Calculated properties

Q: What does TASK give for a (100)-oriented surface of InGa5N6 (C2, #5) (4.9 Å thick film)?
A: The ionization energy is 5.62 eV.

Q: What does HSE06 give for a (010)-oriented surface of Sr2ScBiO6 (P2_1/c, #14) (11.6 Å thick film)?
A: The ionization energy is 6.86 eV.

Task: estimate the HSE06 result for a (11-20)-oriented surface of InMnGaF6 (P312, #149) (5.4 Å thick film).
Answer: ionization energy 6.70 eV

Q: What does HSE06 give for a (010)-oriented film of TiVO4 (~8 Å thick ({100} of the parent tetragonal lattice), outermost O replaced by Se)?
A: The ionization energy is 6.18 eV.

Task: estimate the PBEsol result for a (110)-oriented surface of Rb4HfTe4 (I-42m, #121) (15.7 Å thick film).
Answer: ionization energy 4.22 eV

Q: What does AM05 give for the (010) surface of TlSbO4 (Cmmm) (10.8 Å film)?
A: The ionization energy is 7.10 eV.

Q: What does r2SCAN give for a (11-20)-oriented surface of GaAl4N2As3 (R3m, #160) (7.3 Å thick film) (remark: doubtful: the cells may differ in a second way, such as a distortion that only some of them made, so their differences needn't come from the stated change)?
A: The ionization energy is 5.26 eV.

Q: What does r2SCAN give for a (010)-oriented surface of YWN3 (Ama2, #40) (14.5 Å thick film)?
A: The ionization energy is 4.92 eV.

Task: estimate the rev-vdW-DF2 result for a 2D sheet of ordered In0.25Ga0.75Te0.5Se0.5 (Cm, #8) (thickness of 2 layers) (remark: doubtful).
Answer: ionization energy 5.50 eV

Q: What does HISS+SOC give for the (100) surface of InGa3Al2N6 (C2) (4.8 Å film)?
A: The ionization energy is 6.69 eV.

Q: What does PBEsol give for a (100)-oriented surface of In2AlN2As (Imm2, #44) (9.2 Å thick film)?
A: The ionization energy is 5.16 eV.

Task: estimate the LDA result for a (11-20)-oriented surface of BeZnS2 (Cm, #8) (7.2 Å thick film).
Answer: ionization energy 6.49 eV

Q: What does HSE06 give for a (101)-oriented surface of Tl2MnCl2Br4 (I4/mmm, #139) (11.4 Å thick film)?
A: The ionization energy is 7.28 eV.

Task: estimate the HSE06 result for a (100)-oriented surface of BaYNO (Pca2_1, #29) (10.7 Å thick film).
Answer: ionization energy 3.11 eV

Task: estimate the PBEsol result for a (110)-oriented surface of ThNiPb (F-43m, #216) (9.3 Å thick film).
Answer: ionization energy 3.48 eV

Task: estimate the LDA result for the (100) surface of Cd4ZnTe5 (I-4) (10.1 Å film).
Answer: ionization energy 5.24 eV